According to HSE06 under pressure (with r²SCAN+rVV10's cells and pressures), K<sub>2</sub>TlAc<sub>3</sub>Se<sub>6</sub> (C2/m) has a volume deformation potential a<sub>V</sub> of the smallest direct HSE06 gap of 4.48 eV.

At the HSE06 under pressure (with r²SCAN's cells and pressures) level, TlVF<sub>6</sub> (R-3m) shows a volume deformation potential a<sub>V</sub> of the smallest direct HSE06 gap of 7.27 eV.

According to HSE06 under pressure (with r²SCAN's cells and pressures), Tl<sub>3</sub>VSe<sub>4</sub> (I-43m) has a volume deformation potential a<sub>V</sub> of the smallest direct HSE06 gap of 1.78 eV.

At the HSE06 under pressure (with r²SCAN's cells and pressures) level, Na<sub>4</sub>SrP<sub>2</sub> (R-3m) shows a volume deformation potential a<sub>V</sub> of the smallest direct HSE06 gap of -3.66 eV.